crystal; space group; case; theory; remark; defect formation energy [eV]
Sc5CN4; I4/m; neutral Sc vacancy (next to 2 C and 4 N), 30-atom cell, from the pure elements; rev-vdW-DF2; doubtful: it includes the strain energy of another functional's geometry; 8.8